Computed values

DFT-PBE predicts that CuIn (space group P3m1) (remark: doubtful) has a density of states within about 0.2 eV of the Fermi level of 0.389 states/eV per atom and a mean Fermi velocity of 8.723 10⁵ m/s.
DFT-PBEsol predicts that tetragonal CeRuPO (space group P4/nmm) (at 15 GPa) (remark: doubtful: the average over energy may be far from the value at the Fermi level itself, and can even change the other way) has a density of states within about 0.2 eV of the Fermi level of 0.970 states/eV per atom and a spin polarisation near the Fermi level of 25.70 %.
PBE+D3(BJ) predicts that hexagonal ReMoS4 (space group P-6m2) has a density of states within about 0.2 eV of the Fermi level of 0.564 states/eV per atom.
DFT-PBE gives orthorhombic Ni2GaSb (space group Pmn21) a density of states within about 0.2 eV of the Fermi level of 0.315 states/eV per atom.
DFT-PBEsol gives monoclinic Ti3MoSi3Ge (space group Pm) (-1% (001) biaxial strain) a density of states within about 0.2 eV of the Fermi level of 0.578 states/eV per atom, an energy relative to the unstrained cell of 1.922 meV/atom and a mean in-plane stress, positive in tension of -1.734 GPa.
DFT-PBEsol predicts that rhombohedral ordered CdS0.5Se0.5 (space group R-3m) (remark: doubtful) has a density of states within about 0.2 eV of the Fermi level of 0.131 states/eV per atom.
rSCAN predicts that hexagonal Cs (space group P63/mmc) has a density of states within about 0.2 eV of the Fermi level of 1.205 states/eV per atom and a mean Fermi velocity of 5.655 10⁵ m/s.
DFT (LDA) predicts that orthorhombic TiMoSi2 (space group Pmm2) (+0.75% (001) biaxial strain) has a density of states within about 0.2 eV of the Fermi level of 0.462 states/eV per atom, a mean Fermi velocity of 5.246 10⁵ m/s, an energy relative to the unstrained cell of 1.540 meV/atom and a mean in-plane stress, positive in tension of 2.529 GPa.